Computed values

1. rubidium scandium thallium chloride RbScTl$_{2}$Cl$_{6}$ (R3): GGA-PBEsol one-third of the trace of the high-frequency dielectric tensor 3.335, static refractive index n(0) averaged over directions 1.826